| compound | space group | theory | result |
|---|---|---|---|
| C12H14Cl2I4N2Pb | P21/c | r2SCAN+rVV10 | electrons per atom (filled shells, Cl 3p) 5.1; band centre from the valence band top (filled shells, Cl 3p) -3.67 eV |
| La8Ge5Sb | I-4 | DFT-r2SCAN | electrons per atom (filled shells, La 5d) 2.0; electrons per atom (filled shells, La 4f) 0.1; band centre from the Fermi level (filled shells, La 4f) -1.41 eV; electrons per atom (filled shells, Ge 4s) 1.4; band centre from the Fermi level (filled shells, Ge 4s) -7.81 eV; electrons per atom (filled shells, Ge 4p) 3.0 |
| BiMgSc2O6 | R3 | DFT-r2SCAN | electrons per atom (filled shells, Bi 6s) 1.5; band centre from the valence band top (filled shells, Bi 6s) -8.70 eV; electrons per atom (filled shells, Bi 6p) 1.2; band centre from the valence band top (filled shells, Bi 6p) -4.58 eV; electrons per atom (filled shells, Sc 3d) 1.2; band centre from the valence band top (filled shells, Sc 3d) -3.43 eV |
| C12H36GaI3O6S6 | R-3 | r2SCAN+rVV10 | electrons per atom (filled shells, C 2p) 3.4; band centre from the valence band top (filled shells, C 2p) -5.73 eV; electrons per atom (filled shells, O 2p) 4.8; band centre from the valence band top (filled shells, O 2p) -4.34 eV; electrons per atom (filled shells, S 3p) 2.7; band centre from the valence band top (filled shells, S 3p) -5.25 eV |